optB88-vdW//rev-vdW-DF2 run on reaction RhCp(CO)2(g) + 12 H2O(g) → Rh(s) + 7 CO2(g) + 29/2 H2(g) (remark: this method missed its lab check, putting depositions too far uphill) finished: E_elec(products) − E_elec(reactants) = 3.13 eV, Gibbs reaction energy at 200 °C, all gases at 1 bar each = -3.39 eV, Gibbs reaction energy at 300 °C, all gases at 1 bar each = -4.23 eV, Gibbs reaction energy at 400 °C, all gases at 1 bar each = -5.11 eV
optB88-vdW//rev-vdW-DF2 run on reaction Co(acac)3(g) + AlH3(N(CH3)3)(g) → CoAl(s) + 11/2 C2H4(g) + HCN(g) + 6 CO(g) + 5 H2(g), acac: acetylacetonate (remark: this method missed its lab check, putting depositions too far uphill) finished: E_elec(products) − E_elec(reactants) = 12.70 eV, Gibbs reaction energy at 200 °C, all gases at 1 bar each = -0.15 eV, Gibbs reaction energy at 300 °C, all gases at 1 bar each = -2.47 eV, Gibbs reaction energy at 400 °C, all gases at 1 bar each = -4.77 eV
RPBE//rev-vdW-DF2 run on reaction 9/2 [Cu(Me-amd)]2(g) + 13 Al(CH3)3(g) → Cu9Al4(s) + 9 Al(Me-amd)(CH3)2(g) + 21 CH3(g), Me-amd: N,N'-dimethylacetamidinate (remark: this method missed its lab check, putting depositions too far uphill) finished: E_elec(products) − E_elec(reactants) = 16.34 eV, Gibbs reaction energy at 200 °C, all gases at 1 bar each = 6.19 eV, Gibbs reaction energy at 300 °C, all gases at 1 bar each = 4.41 eV, Gibbs reaction energy at 400 °C, all gases at 1 bar each = 2.64 eV
RPBE//rev-vdW-DF2 run on reaction of gaseous Ta(CH3O)5 with 2/3 Si3H8(g) to give solid TaSi2, 5 CO(g) and 61/6 H2(g) (remark: this method missed its lab check, putting depositions too far uphill) finished: E_elec(products) − E_elec(reactants) = 8.85 eV, Gibbs reaction energy at 200 °C, all gases at 1 bar each = -1.12 eV, Gibbs reaction energy at 300 °C, all gases at 1 bar each = -2.79 eV, Gibbs reaction energy at 400 °C, all gases at 1 bar each = -4.47 eV
r²SCAN+rVV10//rev-vdW-DF2 run on reaction Ru(dmbd)(CO)3(g) + 6 AlH3(N(CH3)3)(g) → RuAl6(s) + dmbd(g) + 6 N(CH3)3(g) + 3 CO(g) + 9 H2(g), dmbd: 2,3-dimethylbutadiene (remark: this method missed its lab check, putting depositions too far uphill) finished: E_elec(products) − E_elec(reactants) = 0.90 eV, Gibbs reaction energy at 200 °C, all gases at 1 bar each = -6.81 eV, Gibbs reaction energy at 300 °C, all gases at 1 bar each = -8.30 eV, Gibbs reaction energy at 400 °C, all gases at 1 bar each = -9.79 eV
r²SCAN+rVV10//rev-vdW-DF2 run on conversion of MoOCl4(g) + 4/3 NH3(g) to Mo(s) + 2/3 N2(g) + 1/2 O2(g) + 4 HCl(g) (remark: this method missed its lab check, putting depositions too far uphill) finished: E_elec(products) − E_elec(reactants) = 4.50 eV, Gibbs reaction energy at 200 °C, all gases at 1 bar each = 2.28 eV, Gibbs reaction energy at 300 °C, all gases at 1 bar each = 1.91 eV, Gibbs reaction energy at 400 °C, all gases at 1 bar each = 1.53 eV
rev-vdW-DF2 run on reaction Ru(PhEt)(chd)(g) → Ru(s) + cyclo[C(CHCH2)CHCHCHCHCH](g) + C6H6(g) + 2 H2(g), PhEt: ethylbenzene, chd: 1,3-cyclohexadiene (remark: this method missed its lab check, putting depositions too far uphill) finished: E_elec(products) − E_elec(reactants) = 0.42 eV, Gibbs reaction energy at 200 °C, all gases at 1 bar each = -2.13 eV, Gibbs reaction energy at 300 °C, all gases at 1 bar each = -2.57 eV, Gibbs reaction energy at 400 °C, all gases at 1 bar each = -3.00 eV
optB88-vdW//rev-vdW-DF2 run on the reaction Ni(iPr-dad)2(g) + 4 SiH2I2(g) → NiSi2(s) + iPr-dad(g) + 2 SiI4(g) + CH3CHCH2(g) + CH2CCH2(g) + 2 HCN(g) + 6 H2(g), iPr-dad: 1,4-diisopropyl-1,4-diazabutadiene (remark: this method missed its lab check, putting depositions too far uphill) finished: E_elec(products) − E_elec(reactants) = 5.29 eV, Gibbs reaction energy at 200 °C, all gases at 1 bar each = -0.97 eV, Gibbs reaction energy at 300 °C, all gases at 1 bar each = -2.08 eV, Gibbs reaction energy at 400 °C, all gases at 1 bar each = -3.20 eV
r²SCAN+rVV10//rev-vdW-DF2 run on reaction 3 Mo(PF3)6(g) + SiH3N(CH3)2(g) → Mo3Si(s) + 18 PF3(g) + CH3NCH2(g) + 2 H2(g) (remark: this method missed its lab check, putting depositions too far uphill) finished: E_elec(products) − E_elec(reactants) = 13.20 eV, Gibbs reaction energy at 200 °C, all gases at 1 bar each = -1.34 eV, Gibbs reaction energy at 300 °C, all gases at 1 bar each = -4.05 eV, Gibbs reaction energy at 400 °C, all gases at 1 bar each = -6.72 eV
RPBE//rev-vdW-DF2 run on the reaction Co(acac)3(g) + 2 SiCl4(g) + 5/2 H2(g) → CoSi2(s) + 2 CH2CO(g) + 7/2 C2H4(g) + 4 CO(g) + 8 HCl(g), acac: acetylacetonate (remark: this method missed its lab check, putting depositions too far uphill) finished: E_elec(products) − E_elec(reactants) = 12.36 eV, Gibbs reaction energy at 200 °C, all gases at 1 bar each = 2.04 eV, Gibbs reaction energy at 300 °C, all gases at 1 bar each = 0.12 eV, Gibbs reaction energy at 400 °C, all gases at 1 bar each = -1.79 eV
rev-vdW-DF2 run on reaction Mo((CH3)3CN)2(N(CH3)2)2(g) + 4 SiH2I2(g) → MoSi2(s) + 2 CH3C(CH2)CH3(g) + 2 SiI4(g) + 2 CH3NCH2(g) + 6 H2(g) + N2(g) (remark: this method missed its lab check, putting depositions too far uphill) finished: E_elec(products) − E_elec(reactants) = 2.17 eV, Gibbs reaction energy at 200 °C, all gases at 1 bar each = -3.49 eV, Gibbs reaction energy at 300 °C, all gases at 1 bar each = -4.49 eV, Gibbs reaction energy at 400 °C, all gases at 1 bar each = -5.50 eV
RPBE//rev-vdW-DF2 run on reaction 2 RuCl4(g) + 7 [Al(CH3)2Cl]2(g) → Ru2Al3(s) + 11 Al(CH3)Cl2(g) + 17 CH3(g) (remark: this method missed its lab check, putting depositions too far uphill) finished: E_elec(products) − E_elec(reactants) = 20.90 eV, Gibbs reaction energy at 200 °C, all gases at 1 bar each = 5.33 eV, Gibbs reaction energy at 300 °C, all gases at 1 bar each = 2.51 eV, Gibbs reaction energy at 400 °C, all gases at 1 bar each = -0.28 eV
optB88-vdW//rev-vdW-DF2 run on reaction 7/3 AlH3(N(CH3)3)(g) + 1/4 [CuCl]4(g) → CuAl2(s) + 1/3 AlCl3(g) + 7/3 N(CH3)3(g) + 7/2 H2(g) (remark: this method missed its lab check, putting depositions too far uphill) finished: E_elec(products) − E_elec(reactants) = -1.14 eV, Gibbs reaction energy at 200 °C, all gases at 1 bar each = -3.26 eV, Gibbs reaction energy at 300 °C, all gases at 1 bar each = -3.66 eV, Gibbs reaction energy at 400 °C, all gases at 1 bar each = -4.08 eV
r²SCAN+rVV10//rev-vdW-DF2 run on the reaction Ir(C2H4)2Cp(g) + 25/4 O2(g) → Ir(s) + 2 C2H4(g) + 5 CO2(g) + 5/2 H2O(g) (remark: this method missed its lab check, putting depositions too far uphill) finished: E_elec(products) − E_elec(reactants) = -26.13 eV, Gibbs reaction energy at 200 °C, all gases at 1 bar each = -27.53 eV, Gibbs reaction energy at 300 °C, all gases at 1 bar each = -27.84 eV, Gibbs reaction energy at 400 °C, all gases at 1 bar each = -28.15 eV
RPBE//rev-vdW-DF2 run on the reaction Mo(s) + O2(g) → MoO2(s) (remark: not checked against measurements) finished: E_elec(products) − E_elec(reactants) = -5.19 eV, Gibbs reaction energy at 200 °C, all gases at 1 bar each = -4.23 eV, Gibbs reaction energy at 300 °C, all gases at 1 bar each = -4.04 eV, Gibbs reaction energy at 400 °C, all gases at 1 bar each = -3.86 eV
rev-vdW-DF2 run on reaction 2 Ru(s) + B2H6(g) → 2 RuB(s) + 3 H2(g) (remark: not checked against measurements) finished: E_elec(products) − E_elec(reactants) = -1.41 eV, Gibbs reaction energy at 200 °C, all gases at 1 bar each = -2.73 eV, Gibbs reaction energy at 300 °C, all gases at 1 bar each = -2.93 eV, Gibbs reaction energy at 400 °C, all gases at 1 bar each = -3.14 eV
RPBE//rev-vdW-DF2 run on reaction [CuCl]4(g) → 4 CuCl(s) (remark: this method missed its lab check, putting depositions too far uphill) finished: E_elec(products) − E_elec(reactants) = 1.23 eV, Gibbs reaction energy at 200 °C, all gases at 1 bar each = 2.03 eV, Gibbs reaction energy at 300 °C, all gases at 1 bar each = 2.17 eV, Gibbs reaction energy at 400 °C, all gases at 1 bar each = 2.32 eV
optB88-vdW//rev-vdW-DF2 run on reaction 2 IrAl(s) + Ir(CH2CHCH2)(CO)3(g) → Al2O3(s) + 3 Ir(s) + 19/4 C(s) + 5/4 CH4(g) (remark: this method missed its lab check, putting depositions too far uphill) finished: E_elec(products) − E_elec(reactants) = -10.53 eV, Gibbs reaction energy at 200 °C, all gases at 1 bar each = -9.72 eV, Gibbs reaction energy at 300 °C, all gases at 1 bar each = -9.56 eV, Gibbs reaction energy at 400 °C, all gases at 1 bar each = -9.38 eV
optB88-vdW//rev-vdW-DF2 run on the reaction 3/4 NiSi(s) + SiH3Cl(g) → 3/4 NiSi2(s) + 1/4 SiCl4(g) + 3/2 H2(g) (remark: not checked against measurements) finished: E_elec(products) − E_elec(reactants) = -0.09 eV, Gibbs reaction energy at 200 °C, all gases at 1 bar each = -0.43 eV, Gibbs reaction energy at 300 °C, all gases at 1 bar each = -0.49 eV, Gibbs reaction energy at 400 °C, all gases at 1 bar each = -0.55 eV
RPBE//rev-vdW-DF2 run on reaction Ta(CH3O)5(g) + 4 [Al(N(CH3)2)3]2(g) → Al3Ta(s) + 5 Al(N(CH3)2)2(CH3O)(g) + 14 CH3NCH2(g) + 7 H2(g) (remark: this method missed its lab check, putting depositions too far uphill) finished: E_elec(products) − E_elec(reactants) = 18.61 eV, Gibbs reaction energy at 200 °C, all gases at 1 bar each = -0.63 eV, Gibbs reaction energy at 300 °C, all gases at 1 bar each = -4.06 eV, Gibbs reaction energy at 400 °C, all gases at 1 bar each = -7.50 eV
r²SCAN+rVV10//rev-vdW-DF2 run on reaction Sc(Me-amd)3(g) → Sc(s) + 3 C2H4(g) + 6 HCN(g) + 9/2 H2(g), Me-amd: N,N'-dimethylacetamidinate (remark: this method missed its lab check, putting depositions too far uphill) finished: E_elec(products) − E_elec(reactants) = 17.78 eV, Gibbs reaction energy at 200 °C, all gases at 1 bar each = 7.54 eV, Gibbs reaction energy at 300 °C, all gases at 1 bar each = 5.75 eV, Gibbs reaction energy at 400 °C, all gases at 1 bar each = 3.95 eV
rev-vdW-DF2 run on reaction 3 [AlH(CH3)2]2(g) + 1/2 [ScI3]2(g) → Al3Sc(s) + 3 AlI(g) + 3 H2(g) + 12 CH3(g) (remark: this method missed its lab check, putting depositions too far uphill) finished: E_elec(products) − E_elec(reactants) = 27.93 eV, Gibbs reaction energy at 200 °C, all gases at 1 bar each = 17.13 eV, Gibbs reaction energy at 300 °C, all gases at 1 bar each = 15.17 eV, Gibbs reaction energy at 400 °C, all gases at 1 bar each = 13.23 eV
optB88-vdW//rev-vdW-DF2 run on reaction 11/6 TiSi2(s) + Ti(N(CH3)2)2Cl2(g) → 11/3 SiC(s) + 1/3 TiC(s) + 2 TiN(s) + 1/2 TiCl4(g) + 6 H2(g) (remark: this method missed its lab check, putting depositions too far uphill) finished: E_elec(products) − E_elec(reactants) = -4.66 eV, Gibbs reaction energy at 200 °C, all gases at 1 bar each = -8.53 eV, Gibbs reaction energy at 300 °C, all gases at 1 bar each = -9.05 eV, Gibbs reaction energy at 400 °C, all gases at 1 bar each = -9.59 eV
optB88-vdW//rev-vdW-DF2 run on reaction 23 Mo(s) + Mo(C6H6)2(g) → 12 Mo2C(s) + 6 H2(g) (remark: this method missed its lab check, putting depositions too far uphill) finished: E_elec(products) − E_elec(reactants) = -7.98 eV, Gibbs reaction energy at 200 °C, all gases at 1 bar each = -12.34 eV, Gibbs reaction energy at 300 °C, all gases at 1 bar each = -12.92 eV, Gibbs reaction energy at 400 °C, all gases at 1 bar each = -13.53 eV